Calculated properties

Formula	Symmetry	Functional	Result
La2Fe2Cl	P63/mmc	DFT (r2SCAN)	density 5.81 g/cm^3; ΔE vs. competing phases 79 meV atom⁻¹; cohesive energy E_c 4.37 eV atom⁻¹; N(E_F) 0.36 per eV per atom
NaZnScF6	R3	DFT (r2SCAN)	density 3.39 g/cm^3; cohesive energy E_c 4.72 eV atom⁻¹
ScRhGa2	Cmcm	DFT (r2SCAN)	density 7.23 g/cm^3; ΔE vs. competing phases 25 meV atom⁻¹; cohesive energy E_c 4.60 eV atom⁻¹; N(E_F) 0.57 per eV per atom
KPb2Ta3O10	P1	DFT (r2SCAN)	density 8.09 g/cm^3; cohesive energy E_c 6.28 eV atom⁻¹